Calculations on Na2MnZnAs2 in P-4m2 (on the lattice of Na2MnZnSb2) with GGA-PBE yield a largest atomic spin magnetic moment of 3.924 Bohr magnetons.
Calculations on B11 TiAg in P4/nmm (+2.25% uniaxial strain along [001]) with GGA-PBEsol yield a mean ε<sub>trans</sub> of -0.847 %.
Calculations on RuCo<sub>4</sub>Si<sub>10</sub> in C2/m, #12 (pressure: 4 GPa) with GGA-PBE yield a maximum first-shell bond length around silicon of 2.850 Å and a relative volume change of -2.218 %.
With PBE+D3, we obtain for Bi<sub>2</sub>TeI in R-3m, #166 (-1.2% isotropic strain within the (0001) plane) a ΔE vs. the undeformed cell of 1.644 meV atom⁻¹ and an average in-plane stress (tensile positive) of -0.590 GPa.
Calculations on NbW<sub>3</sub>S<sub>8</sub> in Cm, #8 (uniaxially strained by -3% along [010], zero transverse strain) with LAK yield an average DOS within approximately ±0.4 eV of the Fermi level of 0.284 states/eV per atom.
With GGA-PBE, we obtain for Mg<sub>5</sub>HgS<sub>3</sub>Te<sub>3</sub> in P3m1, #156 an average volume per atom of 29 Å³/atom.
Calculations on ordered NiGe<sub>0.125</sub>Si<sub>0.875</sub> in R3, #146 with SevenNet-l3i5 (machine-learned potential) yield a lowest optical phonon frequency at Γ (imaginary shown as negative) of 82.02 cm^-1.
Calculations on Fe6CoPt in P4/mmm with GGA-PBEsol yield a unit cell dimension a of 4.045 Å, a unit-cell edge length c of 5.758 Å, a ρ of 10.38 g/cm3, a nearest-neighbor distance averaged over all atoms of 2.461 Å, a min. Pt–1NN distance of 2.528 Å and a maximum first-shell bond length around platinum of 2.528 Å.
With rev-vdW-DF2, we obtain for YAl<sub>5</sub>N<sub>6</sub> in P-3m1, #164 an average volume per atom of 9 Å³/atom.
Calculations on ScGaO<sub>3</sub> in R3c, #161 (uniaxial strain ∥ [0001]: -2%) with GGA-PBEsol yield a ΔE vs. the undeformed cell of 2.761 meV atom⁻¹ and a uniaxial stress (+ tensile, − compressive) of -3.874 GPa.
With GGA-PBEsol, we obtain for Cs3Rb2Br2I3 in I4/mmm (+1.6% uniaxial strain along [001]) a computed VBM–CBM gap of 3.6 eV.
With GGA-PBEsol, we obtain for Mg<sub>3</sub>PCl<sub>3</sub> in Pm-3m, #221 an average volume per atom of 20 Å³/atom.